Calculated properties

amorphous HfO2 on amorphous InGaZnO4, Hf atom (bonded to 6 O at 2.00 to 2.20 Å; 2.5 Å from the defect's centre; 4.9 Å into the amorphous HfO2 from the interface) at an O vacancy (charge +2; 3.3 Å into the amorphous HfO2 from the interface) in a stack
functional: r2SCAN ΔSCF on HSE06 geometries
remark: atoms' shifts narrowly missed their lab check; one small model of the interface; the frozen core made Hf's shifts 21% too large in test molecules
ΔEB(Hf 4f) referenced to the average line position inside the a-HfO₂ layer without the defect: 0.33 eV

the product complex of the gas-phase silylation MoOF4 + SiHCl3 → MoO(SiCl3)F3 + HF, singlet
functional: r2SCAN-D4//ωB97X-D3(BJ)
remark: not checked against measurements
enthalpy change from the free reactants at 298 K: 80.3 kJ mol⁻¹

reaction Pt(MeCp)(CH3)3(g) + 9 H2O(g) → Pt(s) + 9 CO(g) + 17 H2(g)
functional: optB88-vdW//rev-vdW-DF2
remark: this method missed its lab check, putting depositions too far uphill
ΔE_rxn (electronic): 13.94 eV
free energy change of the reaction at 200 °C, 1 bar of each gas: 0.74 eV
free energy change of the reaction at 300 °C, 1 bar of each gas: -1.28 eV
free energy change of the reaction at 400 °C, 1 bar of each gas: -3.33 eV

reaction Ir(C2H4)2(Cp)* → Ir(C2H4)(Cp)* + C2H4* on Ir(211) precovered with 1.6 (Cp) per nm², surface cell area 1.82 nm²
functional: harmonic transition-state theory on optB88-vdW//rev-vdW-DF2
remark: the same calculation in rev-vdW-DF2 missed its lab check on clean surfaces' barriers; an adsorbate's ring lies on the surface, and has nearly left its metal; may be too fast, as any rise to the separated fragments isn't counted
base-10 logarithm of the forward reaction rate constant in s⁻¹ at 200 °C: 7.9
base-10 logarithm of the forward reaction rate constant in s⁻¹ at 300 °C: 8.9
base-10 logarithm of the forward reaction rate constant in s⁻¹ at 400 °C: 9.5

amorphous In-Ga-Zn oxide (In:Ga:Zn = 1:2:1), O atom (bonded to 1 In and 2 Ga; 3.02 Å from the defect) at an O vacancy holding two H (charge +2; as one H on metal and a hydroxyl; the missing O was bonded to 2 Ga and 1 Zn; nearest metals Ga at 1.7 Å, Zn at 2.1 Å, Ga at 2.9 Å, Ga at 3.1 Å and Zn at 3.3 Å)
functional: DFT (r2SCAN)
remark: not checked against measurements; a learned potential made the glass; includes a lasting rearrangement of the glass; without the cell's charged background, about 0.2 eV higher per unit of positive charge; with the core hole its sign may differ
initial-state ΔBE(O 1s) vs. the O mean in the defect-free film: 0.63 eV
initial-state O 1s core-level binding energy shift relative to the same atom in the defect-free structure: 0.47 eV

nickel atom replacing aluminum at the Σ3 [11̄0](111) symmetric tilt grain boundary in IrAl of CsCl type, one impurity atom per 0.62 nm²
functional: DFT-PBEsol
remark: not checked against measurements; the solute relaxes over 1 Å off that site
minimum segregation energy over all sites, relative to a substitutional site in bulk IrAl (negative if bound): 0.59 eV

Ni(EtCp)2 adsorbed on Al/Ni-terminated NiAl(110) precovered with 2.4 (EtCp) per nm², surface cell area 1.64 nm²
functional: rev-vdW-DF2
remark: this method missed its lab check on clean surfaces; the search may have missed a lower arrangement of the layer
adsorption energy E_ads (negative = bound): -0.89 eV
ΔΔE_ads vs. clean surface (positive = weaker binding): 0.14 eV

gaseous SnMe2Et, name: ethyldimethyltin
functional: binary-encounter-Bethe (BEB) theory on G0W0 levels//ωB97X-D3(BJ)
remark: not checked against measurements
σ_ion (total, electron impact, 50 eV): 17.2 Å²
σ_ion (total, electron impact, 70 eV): 17.6 Å²
σ_ion (total, electron impact, 100 eV): 16.6 Å²
σ_ion (total, electron impact, 200 eV): 12.6 Å²
σ_ion (total, electron impact, 500 eV): 7.15 Å²
σ_ion (total, electron impact, 1000 eV): 4.27 Å²

Si₃N₄/GaN stack with interfaces on the polar GaN faces, N atom (bonded to 3 Si at 1.79 to 1.82 Å; 2.3 Å from the defect's centre; 4.8 Å into the amorphous Si3N4 from the interface at the Ga face (0001) of GaN) at an N vacancy (charge +1; 3.7 Å into the amorphous Si3N4 from the interface at the Ga face (0001) of GaN) in a stack
functional: HSE06 ΔSCF
remark: atoms' shifts narrowly missed their lab check; one small model of the interface; includes a wider rearrangement of the stack; a lower structure may be missing; includes this model's interface dipole
ΔBE(N 1s) vs. the interior average of defect-free GaN: 0.70 eV

a-In–Ga–Zn–O with cation ratio In:Ga:Zn = 2:3:1, Ga atom (bonded to 4 O; 2.55 Å from the defect) at interstitial H (charge -1; as a hydroxyl; nearest metals Zn at 2.3 Å, Ga at 2.5 Å, In at 2.7 Å, In at 3.0 Å and Ga at 3.1 Å)
functional: DFT (r2SCAN)
remark: such values missed their lab check; a learned potential made the glass; it may ionize in a larger cell; metals trap two of the electrons, and in HSE06 such forms are almost never as stable as charge +1; includes a lasting rearrangement of the glass
gallium-71 quadrupolar coupling C_Q: 13.2 MHz
electric field gradient asymmetry parameter: 0.27

a 4-atom Mn cluster on Ag(111), lowest flat-lying form
functional: r2SCAN+rVV10
shortest intracluster Mn–Mn distance: 2.76 Å
d_min to surface Ag: 2.71 Å
sum of the Bader charges of the cluster atoms: 1.47 e
cluster-projected net spin moment, Hirshfeld scheme: 0.5 μ_B
energy to detach the cluster from the support with its shape held frozen (positive if bound): 6.34 eV

gaseous GeF3Br, name: bromotrifluorogermane
functional: binary-encounter-Bethe (BEB) theory on G0W0 levels//ωB97X-D3(BJ)
remark: this method missed its lab check
maximum total electron-impact ionization cross section: 9.37 Å²

gaseous Ge(OCH3)4
functional: ωB97X-D3(BJ)
dipole moment μ: 0.01 D

m-zirconia, La replacing Zr adjacent to the H interstitial (La(Zr)–Hᵢ), charge -1, spin 1/2, about C1 symmetry, nucleus: Zr with 7 O at 2.04 to 2.26 Å, 3.34 Å from the atom with the most spin
functional: DD-PBE0 on HSE06 geometries
remark: hardly checked against measurements for such a metal; this charge is never the stable one; the orbital term is left out, and may be large; the isotropic part lacks core polarization
axial hyperfine parameter b of ⁹¹Zr (defined by A∥ = a + 2b): -1.70 MHz

pristine rutile TiO₂(110), surface Ti atom (bonded to 5 O, and to N of the adsorbate; 0.7 Å below the adsorbate-free surface's top heavy atom) beside the adsorbed product of the step SiH3(NiPr2) → SiH3* + NiPr2*, coverage 0.87 × 10¹⁴ cm⁻²
functional: PBEsol ΔSCF on r2SCAN+rVV10 geometries
remark: its lab check passed, but had no case like this; its calibration, in a metal, may not carry over; the product may have lower forms; less sure for a transition metal in a compound
Ti 2p3/2 core-level binding energy (CLBE, from the surface's pre-adsorption vacuum level, aligned to one measured peak): 462.78 eV

Mn replacing Si at the (113) twin boundary in C54-phase TiSi₂, Si replaced by the solute 1.4 Å from the plane of the boundary, one solute every 0.72 nm², axes a, b, c in order of increasing length
functional: DFT (r2SCAN)
remark: not checked against measurements
E_seg relative to a substitutional site in bulk TiSi₂ (negative if bound): -0.66 eV

clean β-Si₃N₄(0001) surface, band of the umbrella of CH3 bonded to N (mixed with the antisymmetric deformation of CH3 bonded to N; one mode per cell) at the reacting site after the step SiMe3(NMe2) → SiMe3* + NMe2*, cell area 1.5 nm²
functional: DFT-PBEsol
remark: such values missed their lab check in r2SCAN+rVV10; the product may have lower forms
wave number (harmonic): 1400 cm⁻¹

2H-tungsten disulfide (P6₃/mmc, No. 194), C replacing S adjacent to Mo replacing W (CS–MoW), 2H polytype, at the measured lattice, charge 0, Cs symmetry, local vibrational mode: the highest of 5
functional: DFT (r2SCAN)
harmonic vibrational frequency shift on substituting ¹³C for the defect's ¹²C: -25.1 cm⁻¹

α-cristobalite SiO2(101) with 4.9 NH2 per nm², etch step (*O)3SiF + HF(g) + HF(g) → (*O)2SiF2 + *OH + HF(g) (HF breaking the Si-O back bond, with a second HF as the proton's relay), 1.63 nm² cell
functional: rev-vdW-DF2//r2SCAN+rVV10
remark: not checked against measurements; the surface is metastable, as it has a lower form
total binding energy of the two coadsorbed reactants relative to the free molecules and surface (negative if bound): -1.30 eV
reaction energy from separated reactants to separated products: 0.32 eV
reaction energy E_rxn (separated reactants to separated products, best of the sites sampled): -0.42 eV
energy of the adsorbed products relative to the separated reactants: -0.25 eV

diamond cubic Si (Fd-3m), Al on Si's site next to interstitial Cr, net spin 4 μB at charge +1 and 5 μB at charge 0
functional: HISS
total mass-weighted distortion ΔQ (+1/0): 1.07 amu^½ Å
ΔR_max between charge states +1 and 0: 0.07 Å

a-In–Ga–Zn–O with cation ratio In:Ga:Zn = 1:4:1, O atom (bonded to 3 Ga; 3.49 Å from the defect) at an O vacancy (charge +2; the missing O was bonded to 3 Ga; nearest metals Ga at 2.4 Å, Ga at 2.7 Å, Ga at 2.9 Å, Ga at 3.3 Å and Ga at 3.5 Å)
functional: DFT (r2SCAN)
remark: such values missed their lab check; a learned potential made the glass
¹⁷O quadrupolar coupling constant C_Q: 6.28 MHz
electric field gradient asymmetry parameter: 0.25

tetragonal rutile tin dioxide, Sc replacing Sn (ScSn), global-minimum configuration found for each charge state
functional: HSEsol
remark: the supercell may bias an open shell's anisotropy; not checked against measurements
minimum principal component of the elastic dipole tensor for q = 0 (positive = expansive): 1.5 eV
median of the three elastic dipole tensor eigenvalues for the defect with charge 0 (positive when the crystal tends to expand): 3.8 eV
largest principal value of the elastic dipole tensor in charge state 0 (positive for lattice expansion): 6.6 eV

amorphous Ga-Zn mixed oxide with a molar Ga-to-Zn ratio of 1:5, O atom (bonded to 2 Ga and 1 Zn; 2.76 Å from the defect) at interstitial H (charge -1; as a hydroxyl; nearest metals Ga at 2.3 Å, Zn at 2.6 Å, Zn at 2.7 Å, Ga at 2.7 Å and Ga at 3.4 Å)
functional: DFT (r2SCAN)
remark: not checked against measurements; a learned potential made the glass; metals trap two of the electrons, and in HSE06 such forms are almost never as stable as charge +1; without the cell's charged background, about 0.2 eV higher per unit of positive charge; with the core hole its sign may differ
initial-state ΔBE(O 1s) vs. the O mean in the defect-free film: -0.19 eV
initial-state O 1s core-level binding energy shift relative to the same atom in the defect-free structure: -0.07 eV

a free-standing (011) film of 12 cation layers cut from polar orthorhombic (Pca21) Hf0.5Zr0.5O2, polar axis c, Hf and Zr in alternate planes, 1×2 cell, with 1 × (O²⁻ added on the positive face and O²⁻ taken off on the negative face) per 75 Å² cell
functional: PBEsol on r2SCAN+rVV10 geometries
remark: not checked against measurements; the bare film is only metastable
surface charge-pair formation energy E_f with respect to the clean film (per pair, negative when favoured): -3.367 eV